Crystal & System & Functional & Remark & Result \\
\hline
adlayer of TaCp on Al-terminated Al3Ta(110) & in-plane cell area 1.86 nm² & RPBE//rev-vdW-DF2 & not checked against measurements & average formation energy per adsorbate with respect to solid Ta, CH$_4$ gas and H$_2$ gas, 0.5 adsorbates/nm² 5.99 eV; average formation energy per adsorbate with respect to solid Ta, CH$_4$ gas and H$_2$ gas, 1.1 adsorbates/nm² 5.78 eV; average formation energy per adsorbate with respect to solid Ta, CH$_4$ gas and H$_2$ gas, 2.7 adsorbates/nm² 6.09 eV; average formation energy per adsorbate with respect to solid Ta, CH$_4$ gas and H$_2$ gas, 4.3 adsorbates/nm² 6.86 eV \\
vapor-phase oxidative addition (OA) step RhCl(PF₃)₂ + CH₃CH₂I → Rh(C₂H₅)ClI(PF₃)₂ & - & transition-state theory with Eckart tunneling on PW6B95-D3(BJ)//ωB97X-D3(BJ) & the same calculation in ωB97M-V missed its lab check on rates; may be far slower at low pressure; backside and radical paths weren't searched & log₁₀[k$_∞$(100 °C)/(cm³ molec⁻¹ s⁻¹)] -15.1; log₁₀[k$_∞$(200 °C)/(cm³ molec⁻¹ s⁻¹)] -15.2; log₁₀[k$_∞$(300 °C)/(cm³ molec⁻¹ s⁻¹)] -15.2; log₁₀[k$_∞$(400 °C)/(cm³ molec⁻¹ s⁻¹)] -15.2 \\
the gas-phase dissociative ionization e⁻ + EtCOMe → CH3CH2C(O)CH2⁺ (rearranged) + H + 2 e⁻ & parent molecule: 2-butanone & PBE0-D3(BJ)//ωB97X-D3(BJ) & - & thermochemical onset at 0 K 10.69 eV \\
Si(100)-(2×1) slab fully H-capped at the dimers, one H per dimer atom & etch step (*Si)2(*SiH)SiF + HF(g) → (*Si)2SiF2 + *SiH2 (HF breaking the Si-Si dimer bond), surface area of 1.18 nm² per cell & transition-state theory on HSE06-D3(BJ)//r2SCAN+rVV10 & r2SCAN+rVV10 missed its lab check on barriers & log10 of the rate in s⁻¹ at which a free site reacts over the barrier with the gas at 1 Torr, 25 °C -16.8; log10 of the rate in s⁻¹ at which a free site reacts over the barrier with the gas at 1 Torr, 250 °C -8.2; log10 of the rate in s⁻¹ at which a free site reacts over the barrier with the gas at 1 Torr, 600 °C -3.5; log10 k (k in s⁻¹) at 25 °C, starting from the adsorbed state -12.2; log10 k (k in s⁻¹) at 250 °C, starting from the adsorbed state -1.6; log10 k (k in s⁻¹) at 600 °C, starting from the adsorbed state 4.0 \\
CH$_3$CH(CH$_3$)NCHCNCH(CH$_3$)CH$_3$ on the Co/Si-terminated (100) surface of CoSi & - & rev-vdW-DF2 & - & d$_{min}$(N–Si), adsorbate N to surface Si 1.81 Å; d$_{min}$(C–Co), adsorbate C to surface Co 1.94 Å; d$_{min}$(N–Co), adsorbate N to surface Co 2.02 Å; max. C-C bond length (adsorbate) 1.53 Å; maximum C–N bond distance in the adsorbate 1.49 Å \\
bixbyite diindium trioxide & Nb at the In position (Nb$_{\mathrm{In}}$), at the 24d position, 6 × O at ⟨d⟩ = 2.19 Å & HSE06 + a hydrogenic model with r2SCAN's band mass & less sure for a partly filled d or f shell; the host's gap may be too narrow & trap level E$_t$ − E$_v$ (2+/1+) 2.51 eV; trap depth E$_c$ − E$_t$ (2+/1+) 0.10 eV; trap level E$_t$ − E$_v$ (1+/0) 2.58 eV; trap depth E$_c$ − E$_t$ (1+/0) 0.03 eV \\
isolated neutral Sc–Ba diatomic system & most stable electronic state found & scalar-relativistic r2SCAN & - & splitting between the two lowest-energy electron configurations found (R = 1.2 Å) 0.56 eV; splitting between the two lowest-energy electron configurations found (R = 1.4 Å) 0.33 eV; splitting between the two lowest-energy electron configurations found (R = 1.5 Å) 0.22 eV; splitting between the two lowest-energy electron configurations found (R = 1.6 Å) 0.49 eV; splitting between the two lowest-energy electron configurations found (R = 1.8 Å) 0.65 eV; splitting between the two lowest-energy electron configurations found (R = 2 Å) 0.34 eV \\
AlN(0001) with 75% of the surface Al atoms bearing NH$_2$ and 25% bearing NH$_3$ & reaction Ru(chd)(CO)3 → Ru(chd)(CO)2* + CO (Ru(chd)(CO)3 = tricarbonyl(1,3-cyclohexadiene)ruthenium), A = 1.00 nm² per cell & r2SCAN+rVV10 & not checked against measurements; the polar slab has an unscreened field & reaction energy from the separated reactants to the adsorbed products 1.48 eV; reaction energy including product desorption, relative to the separated reactants 1.70 eV; byproduct desorption energy, E$_{des}$ 0.22 eV \\